First-principles data

r²SCAN predicts that hexagonal RbSc2TlSe4 in P-6m2 has a hole eff. mass (directional harmonic avg.) of 0.602 m_0.